## Mo3IrRuAl3 intermetallic (P3m1)
DFT (PBEsol) results
density of states within about 0.2 eV of the Fermi energy: 0.418 states/eV per atom
G_VRH: 86.43 GPa
Young's modulus E in the Hill approximation: 228.0 GPa
single-crystal elastic constant C11: 341.2 GPa
single-crystal elastic constant C12: 157.6 GPa
single-crystal elastic constant C13: 129.3 GPa